Computed values

| compound | space group | system | method | remark | distance from the W atom to its nearest neighbour, O (charge +6) [Å] | distance from the W atom to its nearest neighbour, O (charge +5) [Å] | distance from the W atom to its nearest neighbour, O (charge +4) [Å] | distance from the W atom to its nearest neighbour, O (charge +3) [Å] | distance from the W atom to its nearest neighbour, O (charge +2) [Å] | distance from the W atom to its nearest neighbour, O (charge +1) [Å] |
|---|---|---|---|---|---|---|---|---|---|---|
| MgZnO2 (magnesium zinc oxide) | Pmc21, #26 | W_i, alloy with ordered site occupancies | HSE06 | this charge state isn't settled | 1.88 | 1.88 | 1.84 | 1.85 | 2.08 | 1.77 |